According to MACE-MPA-0 (machine-learned potential), rhombohedral CeC3O6H3 (space group R3m, No. 160) ((0001)-plane biaxial strain: +2%) has a strain energy per atom of 3.195 meV per atom and a mean in-plane normal stress in the tension-positive convention of 2.328 GPa.

According to r2SCAN, half-Heusler TiCoAs (space group F-43m) (+3% shear strain between [001] and [110]) has a strain energy per atom of 4.160 meV per atom and a shear stress σs of 3.071 GPa.

According to rigid-ion Morse (force field), orthorhombic Sr2ZrO4 (space group Pbam, No. 55) ((010)-plane biaxial strain: -1%) has a strain energy per atom of 1.603 meV per atom and a mean in-plane normal stress in the tension-positive convention of -1.674 GPa.

According to GFN1-xTB (tight binding), rhombohedral Co3NiSi8 (space group R-3m, No. 166) (-2% uniaxial strain parallel to [1-100]) has a strain energy per atom of 2.121 meV per atom and a stress along the uniaxial loading direction (positive for tension) of -2.470 GPa.

At the SevenNet-0 (machine-learned potential) level, tetragonal PbTiO3 (+1.5% uniaxial strain parallel to [110]) shows a strain energy per atom of 1.488 meV per atom and a stress along the uniaxial loading direction (positive for tension) of 2.225 GPa.

At the MEAM (force field) level, trigonal Co2Pd (space group P-3m1, No. 164) ((0001)-plane biaxial strain: -1%) shows a strain energy per atom of 2.804 meV per atom and a mean in-plane normal stress in the tension-positive convention of -3.711 GPa.

According to MACE-MPA-0 (machine-learned potential), tetragonal Sr2RuSnO6 (space group I4/m, No. 87) ((100)-plane biaxial strain: +0.5%) (remark: not the ground state) has a strain energy per atom of 0.477 meV per atom and a mean in-plane normal stress in the tension-positive convention of 1.155 GPa.

At the PET-OMat-S (machine-learned potential) level, trigonal Ti2TaW3 (space group P3m1, No. 156) (under biaxial strain of +1.6% in the (0001) plane, other dimensions fixed) shows a strain energy per atom of 10.99 meV per atom and a mean in-plane normal stress in the tension-positive convention of 6.430 GPa.

At the PET-OMat-S (machine-learned potential) level, trigonal WMo2 (space group P-3m1, No. 164) (+3% strain along [0001], no Poisson relaxation) shows a strain energy per atom of 16.84 meV per atom and a stress along the uniaxial loading direction (positive for tension) of 10.80 GPa.

At the PBEsol level, rutile (TiO2) (+2% uniaxial strain parallel to [001]) shows a strain energy per atom of 4.772 meV per atom and a stress along the uniaxial loading direction (positive for tension) of 7.306 GPa.

According to r2SCAN, ScNbC2 (space group R-3m) (+1% biaxial strain in the (0001) plane) (remark: doubtful: it includes the strain energy of another functional's geometry) has a strain energy per atom of 3.315 meV per atom.

At the PET-MAD-S 1.6 (machine-learned potential) level, tetragonal Ba2ZrSi2O8 (space group P4bm, No. 100) ((001)-plane biaxial strain: -3%) shows a strain energy per atom of 16.84 meV per atom and a mean in-plane normal stress in the tension-positive convention of -5.931 GPa.